Calculated properties

* NiAl [Pm-3m], Cl-O pair (Cl on Ni's site and O off-centre on a vacant Ni site), CsCl type structure, 108-site supercell: PBEsol on rescaled r²SCAN geometries (remark: not checked against measurements; may include binding to the vacancy beside O; the two sharing one site, which wasn't tried, may be lower; the interaction reaches far, so further shells and periodic images may matter; only an order of magnitude, with no vibrational entropy) log₁₀ K<sub>pair</sub> at 100 °C (dilute-limit equilibrium ratio of pair concentration to the product of isolated-solute concentrations, all per host atom) 7.5, log₁₀ K<sub>pair</sub> at 400 °C (dilute-limit equilibrium ratio of pair concentration to the product of isolated-solute concentrations, all per host atom) 4.6
* Ru [P63/mmc], Mn-N pair (Mn on Ru's site and interstitial N), 96-site supercell: RPBE on rescaled r²SCAN geometries (remark: not checked against measurements; the functionals find different magnetic states; only an order of magnitude, with no vibrational entropy) log₁₀ K<sub>pair</sub> at 100 °C (dilute-limit equilibrium ratio of pair concentration to the product of isolated-solute concentrations, all per host atom) 7.8, log₁₀ K<sub>pair</sub> at 400 °C (dilute-limit equilibrium ratio of pair concentration to the product of isolated-solute concentrations, all per host atom) 4.7
* cubic cobalt [Fm-3m], substitutional-interstitial Ti-N pair (Ti on the Co site), periodic simulation cell of 108 sites: PBEsol on rescaled r²SCAN geometries (remark: not checked against measurements; only an order of magnitude, with no vibrational entropy) log₁₀ K<sub>pair</sub> at 100 °C (dilute-limit equilibrium ratio of pair concentration to the product of isolated-solute concentrations, all per host atom) 2.5, log₁₀ K<sub>pair</sub> at 400 °C (dilute-limit equilibrium ratio of pair concentration to the product of isolated-solute concentrations, all per host atom) 1.9